DFT results

- 3C-SiC [#216], Ar interstitial: DFT-r2SCAN closest argon–carbon distance, charge state +2 1.76 angstrom, closest argon–carbon distance, charge state +1 1.76 angstrom, closest argon–carbon distance, charge state 0 1.77 angstrom
- C [#227], Ar interstitial: DD-RSH-CAM closest argon–carbon distance, charge state +2 1.60 angstrom, closest argon–carbon distance, charge state +1 1.50 angstrom, closest argon–carbon distance, charge state 0 1.46 angstrom